According to PBEsol on HSE06 geometries, the (Ti_Al + Ca_Al) complex in w-AlN (charge +1, spin 1/2, about C1 symmetry, nucleus: Al with 4 N at 1.85 to 1.90 Å, 1.9 Å from the atom with the most spin, the lower in isotropic coupling's size of 2 such) has an e²qQ/h of ²⁷Al of 4.74 MHz and an integrated spin magnetization in the atom's Voronoi volume of -0.002 electrons.